{"formula": "thermal ALD of Mo on Mo(111) from MoH2Cp2, then O3", "case": "doses: 10 Pa for 2 s then 100 Pa for 10 s, with 5 s purges", "xc": "a mean-field microkinetic model on optB88-vdW//rev-vdW-DF2 (worse than guessing on published processes)", "remark": "this model missed its lab check; the growth of metal is probably false, as such processes give oxides; the precursor already loosens a ligand as it lands; the model has no sink for the precursor's carbon, so any that stays limits growth; no sign that the precursor is stable; saturation is unsure, as dense layers rebuild the surface", "upper temperature limit of the ALD window (scanned from 50 to 400 °C) [°C]": 400}
{"formula": "thermal ALD of Ir on Ir(111) using Ir(CH2CHCH2)(CO)3 and O3", "case": "doses: 10 Pa for 2 s then 100 Pa for 10 s, with 5 s purges", "xc": "a mean-field microkinetic model on r2SCAN+rVV10//rev-vdW-DF2 (worse than guessing on published processes)", "remark": "this model missed its lab check; the model has no sink for the precursor's carbon, so any that stays limits growth; no sign that the precursor is stable; saturation is unsure, as dense layers rebuild the surface; the window has gaps; near this end, growth that counts as self-limited may still rise with the dose", "upper temperature limit of the ALD window (scanned from 50 to 400 °C) [°C]": 300}
{"formula": "thermal ALD of Cu on Cu(111) from Cu(P(CH3)3)Cp, then CH3CH2I, then H2", "case": "doses: 10 Pa for 2 s then 100 Pa for 10 s then 100 Pa for 10 s, with 5 s purges", "xc": "a mean-field microkinetic model on r2SCAN+rVV10//rev-vdW-DF2 (worse than guessing on published processes)", "remark": "this model missed its lab check; the precursor already loosens a ligand as it lands; the model has no sink for the precursor's carbon, so any that stays limits growth; no sign that the precursor is stable", "upper temperature limit of the ALD window (scanned from 50 to 400 °C) [°C]": 400}
{"formula": "thermal ALD of Pt on Pt(111) from MeCpPtMe3, then N2O", "case": "doses: 10 Pa for 2 s then 100 Pa for 10 s, with 5 s purges", "xc": "a mean-field microkinetic model on optB88-vdW//rev-vdW-DF2 (worse than guessing on published processes)", "remark": "this model missed its lab check; the model has no sink for the precursor's carbon, so any that stays limits growth; no sign that the precursor is stable", "upper temperature limit of the ALD window (scanned from 50 to 400 °C) [°C]": 400}
{"formula": "thermal ALD of Ni on Ni(111) from Ni(acac)2, then NH3", "case": "doses: 10 Pa for 2 s then 100 Pa for 10 s, with 5 s purges, acac: acetylacetonate", "xc": "a mean-field microkinetic model on optB88-vdW//rev-vdW-DF2 (worse than guessing on published processes)", "remark": "this model missed its lab check; the model has no sink for the precursor's carbon, so any that stays limits growth; no sign that the precursor is stable; saturation is unsure, as dense layers rebuild the surface", "upper temperature limit of the ALD window (scanned from 50 to 400 °C) [°C]": 400}
{"formula": "thermal atomic layer deposition of ruthenium on Ru(10-15) with (ethylbenzene)(1,3-butadiene)ruthenium (EBBDRu) as the precursor and H2 as the co-reactant", "case": "doses: 10 Pa for 2 s then 100 Pa for 10 s, with 5 s purges, PhEt: ethylbenzene", "xc": "a mean-field microkinetic model on RPBE//rev-vdW-DF2 (worse than guessing on published processes)", "remark": "this model missed its lab check; every site acts as a step edge in the model; the precursor already loosens a ligand as it lands; the model has no sink for the precursor's carbon, so any that stays limits growth; no sign that the precursor is stable; the window has gaps", "upper temperature limit of the ALD window (scanned from 50 to 400 °C) [°C]": 275}